Computed values

At the PBEsol level, a (110) slab of ordered Sc0.5In0.5N (P4/mmm, tetragonal) (4.6 Å film) shows a VBM depth below vacuum of 3.9 eV.

According to PBE, the (11-20) surface of FeCoNi (P3m1) (4.0 Å film) has a surface energy σ of 2.1 J/m².

According to r2SCAN, Ni2AlAs (Pmn2_1, orthorhombic) (under -0.8% of biaxial strain in the (001) plane (on the ordered crystal's own axes)) has a DOS within ~0.4 eV of EF of 0.331 states/eV per atom.

At the PBEsol level, germanium replacing aluminum (Ge(Al)) (site 6 of 6) in TaNb2MoAl12 (Pmmm, orthorhombic) (8.33% Ge) shows a DOS within ~0.4 eV of EF of 0.403 states/eV per atom.

According to PBE, a (11-20) slab of PtCu2 (P-3m1, trigonal) (4.0 Å film) has an avg. NN distance rNN of 2.528 Å, a slab thickness d between the centres of the outermost atoms of 2.656 Å and a minimum interatomic distance of 2.453 Å.

At the LDA level, a (001) slab of PdAu2 (Cmcm, orthorhombic) (4.1 Å film) shows an electron work function of 5.6 eV.

At the LDA level, Ba3GeO5 (I4/mcm, tetragonal) shows an a-axis lattice constant of 7.136 Å and a lattice parameter c of 11.49 Å.

According to PBE, a (11-20) slab of MnFeNi (P3m1, trigonal) (6.1 Å film) (remark: doubtful: it includes the strain energy of another functional's geometry) has a surface energy σ of 2.8 J/m².